Calculated properties

Calculations on Y at the Nb position (Y_Nb) in NbAu2 (space group P6/mmm) (1 in 9) with AM05 yield a density of states within about 0.4 eV of the Fermi level of 0.341 states/eV per atom.
Calculations on Al4Hf2ZrC6 (space group R-3m) with LDA yield a density of states within about 0.4 eV of the Fermi level of 0.138 states/eV per atom.
Calculations on the (001) surface of Cu3ZnAl2 (space group Imma) (6.3 Å film) with HSE06 (remark: doubtful) yield a density of states within about 0.2 eV of the Fermi level of 0.202 states/eV per atom.
Calculations on a neutral I-on-Ge antisite (I_Ge) in RbGeBr2I (space group P21/m) (30-atom cell) with PBEsol yield a calculated widest gap near the Fermi level of 1.340 eV and a calculated gap between filled and empty levels of 0.266 eV.
Calculations on D023 MgAg3 (space group I4/mmm) with r2SCAN+rVV10 (remark: doubtful: it includes the strain energy of another functional's geometry) yield an energy of formation of -0.1 eV per atom.
Calculations on a 2D slab of WSSe (space group Pm) (1 layer) with HSE06+D3(BJ) yield an electron affinity of 3.6 eV.
Calculations on a neutral Nb-on-Rh antisite (Nb_Rh) in Nb2RhAu2 (space group Immm) (35-atom cell, from the pure elements) with HSE06 (remark: doubtful: it includes the strain energy of another functional's geometry) yield a defect formation energy of 2.1 eV.
With LDA, we obtain for Ag5Cu4 (space group Fmm2) a density of states within about 0.2 eV of the Fermi level of 0.260 states/eV per atom.
With HSE06, we obtain for N substituting for O (site 4 of 4) in NaFeSO4F (space group P-1) (1 in 16) (remark: doubtful: the result may owe much to the strain of another method's geometry) a calculated widest gap near the Fermi level of 1.494 eV and a calculated gap between filled and empty levels of 1.170 eV.
With r2SCAN-L, we obtain for MnW3B8 (space group Pm) a density of states within about 0.4 eV of the Fermi level of 0.333 states/eV per atom, a spin polarisation near the Fermi level of 3.54 % and a largest spin moment on one atom of 2.467 μB.
With HSE06, we obtain for the neutral H interstitial (H_i) in Cd3Zn3S2Se4 (space group Pm) (24-atom cell, from the pure elements) (remark: doubtful: it includes the strain energy of another functional's geometry) a defect formation energy of 2.6 eV.
With r²SCAN, we obtain for the (100) surface of SrIrCoB2 (space group I-4m2) (3.7 Å film) (remark: doubtful) a density of states within about 0.2 eV of the Fermi level of 0.511 states/eV per atom.
Calculations on Y3Au5 (space group P-62m) with PET-OMAD-S (machine-learned potential) yield an elastic constant C44 of 44.82 GPa, a Poisson's ratio (Hill average) of 0.322, a longitudinal speed of sound in a polycrystal of 3.594 km/s, a transverse speed of sound in a polycrystal of 1.843 km/s and an elastic Debye temperature of 221.4 K.
With r²SCAN, we obtain for a neutral In self-interstitial (In_i) in Hf6PtIn2 (space group P-62m) (27-atom cell) a density of states within about 0.4 eV of the Fermi level of 0.752 states/eV per atom.
Calculations on the (11-20) surface of LiLuTe2 (space group R-3m) (14.7 Å film) with HISS+SOC yield a calculated smallest direct gap of 1.880 eV.
With MACE-MPA-0 (machine-learned potential), we obtain for CrPd8 (space group I4/mmm) (remark: not the ground state) a volume of 15 Å³ per atom.